First-principles data

r²SCAN+rVV10 predicts that HfTa2Te6 (C2/m, #12) has a G-modulus of 21 GPa and an elastic modulus of 52 GPa.

r²SCAN+rVV10 gives GaAs a G-modulus of 48 GPa and an elastic modulus of 118 GPa. As measured, GaAs (F-43m) has a shear modulus of 46.6 GPa and a Young's modulus of 117 GPa.

r²SCAN+rVV10 predicts that Zr2ZnIn3 (Cmmm, #65) has a G-modulus of 59 GPa and an elastic modulus of 147 GPa.

r²SCAN gives Ca2ZnSi (Amm2, #38) a G-modulus of 32 GPa and an elastic modulus of 77 GPa.